Simulation summary

| Formula | Symmetry | Theory | Permittivity at 633 nm (ε1) | Permittivity at 633 nm (ε2) |
|---|---|---|---|---|
| MgNi2Si | Pnma | r2SCAN meta-GGA | -4.0 | 16 |